Calculated properties

crystal  space group  system  functional  remark  result
ordered Al1.5Ga0.5O3  R3  at 8 GPa  PET-OMAD-S+D3(BJ) (machine-learned potential)  -  atomic volume 8.4 Å³/atom
Mo2S2SeTe  P3m1  -1% biaxial strain in the (0001) plane  DFT (LDA)  -  atomic volume 18.8 Å³/atom
NbNi9Ga2  P4/mmm  +1% biaxial strain in the (001) plane  DFT-PBEsol  doubtful: the average over energy may be far from the value at the Fermi level itself, and can even change the other way  near-Fermi-level density of states (DOS, window half-width ≈ 0.4 eV) 0.543 states/eV per atom
ordered Ge0.5Si0.5O2  Cmmm  on the lattice of HfSiO4  DFT-PBE  doubtful  ε(0) 106.3
β-Sn3N4  P63/m  +1% biaxial strain in the (11-20) plane  DFT (LDA)  -  atomic volume 16.0 Å³/atom
GaInPSb  Pmm2  +1% biaxial strain in the (001) plane  DFT (LDA)  -  wavenumber of the lowest-lying optical phonon at the Brillouin zone centre (negative if imaginary) 52.22 cm-1
Zn3LaC2  P6/mmm  -  WC  -  E_f 0.56 eV/atom
Sn2Pb2SeSTe2  Pm  +1% biaxial strain in the (001) plane, other dimensions held  DFT-PBE  -  directional harmonic mean hole mass ⟨1/mh*⟩⁻¹ 0.119 m₀; ΔE vs. the undeformed cell 1.617 meV per atom; average in-plane stress (tensile positive) 0.844 GPa
distrontium rhodate  I4/mmm  at 15 GPa  DFT-PBEsol  -  near-Fermi-level density of states (DOS, window half-width ≈ 0.2 eV) 0.553 states/eV per atom; spin polarization near EF -4.16 %; maximum local spin moment 0.119 Bohr magnetons
wurtzite GaAs  P63mc  +2.25% shear strain between [11-20] and [1-100]  rSCAN  -  ΔE vs. the undeformed cell 1.726 meV per atom; τ_shear 1.068 GPa
Al4SbP3  P-43m  -  DFT-PBEsol  without LO-TO splitting  highest phonon wavenumber at q = 0 (without LO–TO splitting) 405 cm-1
ordered AlP0.5As0.5  R3m  at 6 GPa  DFT-PBEsol  without LO-TO splitting  highest phonon wavenumber at q = 0 (without LO–TO splitting) 453 cm-1